Q: What does r2SCAN give for As on Si's site at the threading edge (a-type) dislocation in SiC in P63mc (4H polytype, Burgers vector 1/3⟨11-20⟩, line along [0001], glide plane (1-100), lowest core structure found, one defect per 10.1 Å of line)?
A: The distance from As to its nearest atom (at the core, charge 0) is 1.92 Å, the Löwdin charge of As (at the core, charge 0) is 0.72 e, the Hirshfeld moment of As (at the core, charge 0) is 0.03 μB, the distance of its best site from the core's centre (charge 0) is 1.1 Å and the excess Voronoi volume of its best site in the clean core (charge 0) is 36.3 %.